{"formula": "AgAlSiTeSe3", "sg": "P1", "xc": "r2SCAN", "elastic Debye temperature [K]": 223.2}
{"formula": "LaPtAuGa2", "sg": "Cmme", "case": "Ni_Pt defect, 1 in 6", "xc": "r2SCAN", "density of states within about 0.4 eV of the Fermi level [states/eV per atom]": 0.555}
{"formula": "Sc2ZrAl6", "sg": "P6/mmm", "case": "V_Zr⁰ defect, 54-atom cell, from the pure elements", "xc": "PET-OMat-S (machine-learned potential)", "formation energy [eV]": 2.45}
{"formula": "FePdNi4(100) slab", "sg": "C2/m", "case": "3.8 Å film", "xc": "PBEsol+DMFT", "largest lasting moment of a d shell in the paramagnet [μB]": 2.646, "largest instantaneous moment of a d shell [μB]": 2.816}
{"formula": "Ir5Rh4", "sg": "I4/mmm", "case": "(100) surface, 8.1 Å film", "xc": "HSE06", "computed band gap [eV]": 0.00}
{"formula": "MnS6F2", "sg": "C2/m", "case": "sheet, 1 layer", "xc": "LDA", "remark": "not the ground state", "ionization potential [eV]": 4.61}
{"formula": "Sc4PdGa3", "sg": "Pmm2", "case": "Sc_Ga⁰ defect (site 2 of 3), 32-atom cell, from the pure elements", "xc": "HSE06", "remark": "doubtful: it includes the strain energy of another functional's geometry", "formation energy [eV]": 1.98}
{"formula": "Ta2Mo3", "sg": "P4/mmm", "case": "Nb_Mo defect (site 2 of 4), 16.7% Nb", "xc": "HSE06", "density of states within about 0.4 eV of the Fermi level [states/eV per atom]": 0.622}
{"formula": "Fe2CoNi4", "sg": "I4/mmm", "case": "Ru_Fe defect, 25% Ru", "xc": "r2SCAN", "density of states within about 0.4 eV of the Fermi level [states/eV per atom]": 1.002, "spin polarisation near the Fermi level [%]": -53.14, "net spin moment of the cell [μB]": 18.5, "largest spin moment on one atom [μB]": 2.843}
{"formula": "wurtz-stannite Ag2CdSiS4", "case": "As_S defect (site 1 of 3), 1 in 16", "xc": "PET-OMat-S (machine-learned potential)", "substitution energy [eV]": 1.63}
{"formula": "L21 Co2FeAl", "case": "Si_Al defect, 1 in 8", "xc": "SevenNet-l3i5 (machine-learned potential)", "substitution energy [eV]": -0.04}
{"formula": "ordered Cs2AuAs0.5Sb0.5", "sg": "Amm2", "case": "Se_Sb defect, 1 in 4", "xc": "PBEsol", "computed widest gap near the Fermi level [eV]": 0.827, "computed gap between filled and empty levels [eV]": 0.000}
{"formula": "HfSeTe", "sg": "C2/m", "case": "sheet, 3 layers", "xc": "rVV10", "density of states within about 0.2 eV of the Fermi level [states/eV per atom]": 0.129}
{"formula": "Li2TlMnBr6", "sg": "P-1", "case": "(100) surface, 20.8 Å film", "xc": "r2SCAN", "surface energy [J/m2]": 0.14}
{"formula": "ScZr2Bi", "sg": "Cmcm", "case": "(001) surface, 8.5 Å film", "xc": "r2SCAN", "density of states within about 0.2 eV of the Fermi level [states/eV per atom]": 1.071}
{"formula": "cinnabar-type HgO", "case": "Ir_Hg defect, 16.7% Ir", "xc": "LDA", "computed gap between filled and empty levels [eV]": 0.000}